Simulation summary

Crystal	System	Method	Remark	Result
Mo(OH)Cl₄(a) → MoCl₄(a) + OH(a) on the molybdenum (111) surface	-	optB88-vdW//rev-vdW-DF2	the same calculation in rev-vdW-DF2 missed its lab check; the path may rise further; only an estimate, as no saddle converged; further bonds break past the saddle	forward barrier Ea,fwd, referenced to the adsorbed reactant 0.01 eV
low-density a-InGaZnO₄ (ρ = 4.75 g/cm³)	O atom (neighbours Ga at 1.99 Å (which has 5 O), In at 2.01 Å (4 O), Zn at 2.02 Å (4 O); 2.78 Å from the defect) at interstitial H (charge -1; as H on metal; nearest metals Zn at 1.6 Å, In at 2.5 Å, Zn at 2.7 Å, Zn at 3.0 Å and In at 3.1 Å)	r2SCAN	such values missed their lab check; a learned potential made the glass; usually not the lowest form at this charge; includes a lasting rearrangement of the glass	¹⁷O NMR quadrupolar coupling parameter C_Q -3.56 MHz; ηQ 0.79
Si(110) slab with H atoms on the remaining surface sites	band of the Ge-Si stretch of SiH3 bonded to Ge (2 modes per cell) at the reacting site after the step Si2H6(g) → SiH3* + SiH3* (at two bonded surface atoms (bare Ge and bare Ge)), 1.3 nm² cell	PBEsol	not checked against measurements; the product may have lower forms; rough, from few k-points	infrared intensity per cell, sum of the two in-plane polarizations 1.7 km/mol
monolayer MoS₂	one impact of a neutral 50 eV Ar atom, incident along the normal, aimed at a point 0.1 Å from the highest atom, which is S, on a line that passes 0.10 Å from S at the top and 1.73 Å from Mo 1.6 Å below the top, slab at 0 K	r2SCAN	not checked against measurements; one trajectory, not a mean	net energy change of the relaxed slab plus any departed species at rest, relative to the pristine slab and the free projectile 5.81 eV